tetragonal TiAlN2 (I41/amd), P trapped at a vacancy of Al, P–N coordination 3, one Ti shifted from its own site onto the Al sublattice, vacancy formation included, P supplied by PH3 giving off H2, removed Al referenced to the element / r2SCAN+rVV10 on rescaled r2SCAN geometries (remark: not checked against measurements) / dissolution energy neglecting zero-point vibrations 4.84 eV / E_sol incl. r2SCAN ZPE 4.67 eV
orthorhombic iridium monosilicide (Pnma), Re substituting for Ir, rich limits from the elemental reference phases or the onset of spontaneous vacancy formation, neglecting secondary compound phases / RPBE on r2SCAN geometries (remark: not checked against measurements) / heat of solution of bulk rhenium at the Ir-rich limit 1.40 eV / heat of solution of bulk rhenium at the Si-rich limit 0.07 eV
interstitial Sn in organosilicate glass (SiCOH), CH3/Si = 1/3, net charge +1, Fermi energy at midgap, cell average over ground-state sites / DFT-r2SCAN (remark: not checked against measurements; the glass is a bond-switching model) / incorporation energy with respect to bulk Sn 2.47 eV / solution energy relative to a free Sn atom -0.66 eV
orthorhombic titanium monosilicide (Pnma), Al substituting for Ti, rich limits from the elemental reference phases or the onset of spontaneous vacancy formation, neglecting secondary compound phases / RPBE on r2SCAN geometries (remark: not checked against measurements) / heat of solution of bulk aluminum at the Ti-rich limit 2.67 eV / heat of solution of bulk aluminum at the Si-rich limit 1.19 eV
HfC (Fm-3m), Ti on Hf's site, rich limits set by the pure elements or spontaneous vacancies, ignoring other compounds / PBEsol on r2SCAN geometries (remark: not checked against measurements) / heat of solution of bulk titanium at the Hf-rich limit -0.23 eV / heat of solution of bulk titanium at the C-rich limit -1.45 eV
orthorhombic rhodium silicide (Pnma), Pd substituting for Rh, rich limits from the elemental reference phases or the onset of spontaneous vacancy formation, neglecting secondary compound phases / RPBE on r2SCAN geometries (remark: not checked against measurements) / heat of solution of bulk palladium at the Rh-rich limit 0.48 eV / heat of solution of bulk palladium at the Si-rich limit -1.10 eV
Ti3SiC2 (P63/mmc), Sn on Ti's site, the lowest of the inequivalent sites / optB86b-vdW on r2SCAN geometries (remark: not checked against measurements) / defect formation energy of dissolved Sn, chemical potentials fixed by bulk Sn and bulk Ti 4.89 eV
NbAl3 (I4/mmm), Mn on Nb's site / optB86b-vdW on r2SCAN geometries (remark: not checked against measurements) / defect formation energy of dissolved Mn, chemical potentials fixed by bulk Mn and bulk Nb 1.24 eV
Nb (Im-3m), Bi on Nb's site / DFT-r2SCAN (remark: not checked against measurements) / heat of solution of Bi from bulk bismuth -0.19 eV
interstitial Ge in organosilicate glass (SiCOH), CH3/Si = 1/3, net charge +2, Fermi energy at midgap, cell average over ground-state sites / r2SCAN+rVV10 on r2SCAN geometries (remark: not checked against measurements; the glass is a bond-switching model) / incorporation energy with respect to bulk Ge 4.37 eV / solution energy relative to a free Ge atom 0.31 eV
cubic Mo3Al (Pm-3n), Ga substituting for Al / RPBE on r2SCAN geometries (remark: not checked against measurements) / defect formation energy of dissolved Ga, chemical potentials fixed by bulk Ga and bulk Al 0.32 eV
Ni2Si (Pnma), B trapped at a vacancy of Si, B next to 9 Ni, including the vacancy's formation, B taken from α-rhombohedral B, removed Si referred to the pure element / DFT-r2SCAN (remark: not checked against measurements) / dissolution energy neglecting zero-point vibrations 1.27 eV
normal-density amorphous SiO2 generated by bond switching, one Cl2 molecule, lowest-energy solute site in one amorphous cell, centred 3.42 Å from the nearest atom of the solute-free host, minimum solute–host separation r(Cl–O) = 3.04 Å / r2SCAN on r2SCAN+rVV10 geometries (remark: not checked against measurements; the glass is a bond-switching model) / incorporation energy relative to the isolated gas species (negative if bound) -0.24 eV
additional cobalt atom in the amorphous Al3O3N matrix, net charge +2, Fermi energy at midgap, cell average over ground-state sites / DD-PBE0 on r2SCAN geometries (remark: not checked against measurements; a learned potential made the glass; the glass settled further in some cells) / solution energy relative to a free Co atom -2.39 eV
cubic ruthenium aluminide (Pm-3m), La substituting for Ru / RPBE on r2SCAN geometries (remark: not checked against measurements) / defect formation energy of dissolved La, chemical potentials fixed by bulk La and bulk Ru 2.82 eV
orthorhombic zirconium disilicide (Cmcm), C trapped at a vacancy of Zr, C coordinated by 3 Si and 1 Zr, vacancy formation energy included, C from CH4 releasing H2, removed Zr referenced to elemental Zr / RPBE on rescaled r2SCAN geometries (remark: not checked against measurements) / dissolution energy neglecting zero-point vibrations 6.27 eV / E_sol incl. r2SCAN ZPE 5.74 eV
interstitial Hf impurity in hydrogenated silicon nitride dielectric (amorphous SiN:H, [H] = 20 at.%), net charge +4, Fermi energy at midgap, cell average over ground-state sites / r2SCAN+rVV10 on r2SCAN geometries (remark: not checked against measurements; the glass is a bond-switching model) / incorporation energy with respect to bulk Hf 3.95 eV / solution energy relative to a free Hf atom -2.74 eV
tetragonal Ru2Al3 (I4/mmm), Ca substituting for Al, most favorable crystallographically distinct site / optB86b-vdW on r2SCAN geometries (remark: not checked against measurements) / defect formation energy of dissolved Ca, chemical potentials fixed by bulk Ca and bulk Al 2.59 eV
interstitial Sn atom in amorphous hydrogenated silicon carbonitride, a-SiCN:H, containing 21 at.% H, net charge +4, Fermi energy at midgap, cell average over ground-state sites / r2SCAN+rVV10 on r2SCAN geometries (remark: not checked against measurements; the glass is a bond-switching model; charge or spin leaves the guest in some cells; the guest binds to a flaw of the glass in some cells) / incorporation energy with respect to bulk Sn 5.18 eV / solution energy relative to a free Sn atom 1.79 eV
additional nickel atom in the amorphous Hf2Si2O5N2 matrix, net charge -1, Fermi energy at midgap, cell average over ground-state sites / DD-PBE0 on r2SCAN geometries (remark: not checked against measurements; a learned potential made the glass) / solution energy relative to a free Ni atom -0.83 eV
NbSi2 (P6222), Ge on Nb's site / optB86b-vdW on r2SCAN geometries (remark: not checked against measurements) / defect formation energy of dissolved Ge, chemical potentials fixed by bulk Ge and bulk Nb 4.68 eV
TaN (P-6m2), Ge on N's site / optB86b-vdW on r2SCAN geometries (remark: not checked against measurements; may not be converged with the cell's size) / E_sol(Ge) vs. bulk Ge and N2 6.92 eV
amorphous-phase TiSi2O6, one N2 molecule, lowest-energy solute site in one amorphous cell, centred 3.13 Å from the nearest atom of the solute-free host, minimum solute–host separation r(N–O) = 3.10 Å / r2SCAN+rVV10 (remark: not checked against measurements; a learned potential made the glass) / incorporation energy relative to the isolated gas species (negative if bound) -0.30 eV / zero-point energy correction to the solution energy 0.02 eV
interstitial Pd atom in amorphous hydrogenated silicon carbonitride, a-SiCN:H, containing 39 at.% H, charge state q = 0, lowest-energy site per supercell, averaged over supercells / DFT-r2SCAN (remark: not checked against measurements; the glass is a bond-switching model) / incorporation energy with respect to bulk Pd 0.83 eV / solution energy relative to a free Pd atom -3.26 eV
hexagonal vanadium mononitride (P-6m2), Os interstitial / DFT-r2SCAN (remark: not checked against measurements; it pushes an atom of V off its site) / heat of solution of Os from bulk osmium 13.17 eV
additional cobalt atom in the amorphous Ta2O5 matrix, charge state q = 0, lowest-energy site per supercell, averaged over supercells / HSE06 on r2SCAN geometries (remark: not checked against measurements; a learned potential made the glass; charge or spin leaves the guest in some cells; an electronic state is unsure) / solution energy relative to a free Co atom -1.72 eV
hexagonal osmium (P63/mmc), In at a substitutional site / DFT-r2SCAN (remark: not checked against measurements) / heat of solution of In from bulk indium 2.06 eV
cubic platinum dialuminide (Fm-3m), Ir substituting for Al, rich limits from the elemental reference phases or the onset of spontaneous vacancy formation, neglecting secondary compound phases / optB86b-vdW on r2SCAN geometries (remark: not checked against measurements) / heat of solution of bulk iridium at the Pt-rich limit 0.44 eV / heat of solution of bulk iridium at the Al-rich limit 1.77 eV
orthorhombic titanium disilicide (Cmcm), Al substituting for Ti, rich limits from the elemental reference phases or the onset of spontaneous vacancy formation, neglecting secondary compound phases / DFT-r2SCAN (remark: not checked against measurements) / heat of solution of bulk aluminum at the Ti-rich limit 3.59 eV / heat of solution of bulk aluminum at the Si-rich limit 2.18 eV
tetragonal molybdenum disilicide (I4/mmm), Bi substituting for Si, rich limits from the elemental reference phases or the onset of spontaneous vacancy formation, neglecting secondary compound phases / RPBE on r2SCAN geometries (remark: not checked against measurements; may not be converged with the cell's size) / heat of solution of bulk bismuth at the Mo-rich limit 3.28 eV / heat of solution of bulk bismuth at the Si-rich limit 3.97 eV
orthorhombic dimolybdenum carbide (Pbcn), F trapped at a vacancy of C, F coordinated by 4 Mo and 2 C, vacancy formation energy included, F from HF releasing H2, removed C referenced to elemental C / RPBE on rescaled r2SCAN geometries (remark: not checked against measurements) / dissolution energy neglecting zero-point vibrations 4.05 eV / E_sol incl. r2SCAN ZPE 4.03 eV
cubic ruthenium monosilicide (Pm-3m), Ti interstitial / PBEsol on r2SCAN geometries (remark: not checked against measurements; it pushes an atom of Si off its site) / heat of solution of Ti from bulk titanium 5.67 eV